Simulation summary

[DFT (PBEsol)] cubic AlCo₄U [F4̄3m, #216] (remark: doubtful): density of states within about 0.2 eV of the Fermi level = 1.390 states/eV per atom
[r2SCAN meta-GGA] tetragonal CoInPt₆ [P4/mmm, #123], +1% biaxial (001) strain at constant perpendicular cell length (remark: not the ground state): net moment = 0.43 μB/atom
[r2SCAN meta-GGA] FeNb2TeS5 [Cm]: net moment = 0.27 μB/atom
[r2SCAN meta-GGA] CdPb2SnTe3S [Pm]: volume = 31.0 Å³/atom
[SG4] tetragonal AuF₆Ta [P4₂/mcm, #132]: energy of formation = -2.33 eV/atom
[r²SCAN+SOC] orthorhombic Mo₃ReSn₄W₄ [Amm2, #38], biaxial ε∥ = -0.75%, (100) plane: density of states within about 0.4 eV of the Fermi level = 0.393 states/eV per atom
[rVV10] triclinic C₆H₈B₂O₄ [P1̄, #2], biaxial ε∥ = +2.4%, (010) plane: mean electron mass = 1.53 m_e
[PET-OMAD-S (machine-learned potential)] orthorhombic ordered In₀.₈Al₀.₂P₀.₂As₀.₈ [Imm2, #44]: lowest optical phonon at the zone centre (negative if imaginary) = 43.82 cm⁻¹